PBE run on Cu4SnSiO8 (space group P2/m) finished: density of electronic states g(E) within roughly 0.4 eV on either side of the Fermi level = 0.554 states/eV per atom
PBE run on hexagonal TaReSe₄ (space group P-6m2) finished: density of electronic states g(E) within roughly 0.2 eV on either side of the Fermi level = 0.777 states/eV per atom